At the r2SCAN level, Si on C's site in C (space group Fd-3m) shows a distance between Si and its nearest neighbor C in the 0 charge state of 1.71 Å and a Si dopant offset from the lattice site at q = 0 of 0.00 Å.